Computed values

1. tetragonal ZnIr<sub>4</sub>Nb<sub>3</sub> (space group P4/mmm, No. 123): GGA-PBEsol ΔE<sub>f</sub> -0.46 eV/atom
2. orthorhombic Ga<sub>2</sub>SrO<sub>4</sub> (space group Ama2, No. 40), neutral V<sub>O</sub> (site 1 of 3), relative to the pure elements, supercell of 42 atoms: DFT-LDA (remark: doubtful: it includes the strain energy of another functional's geometry) energy of formation 4.47 eV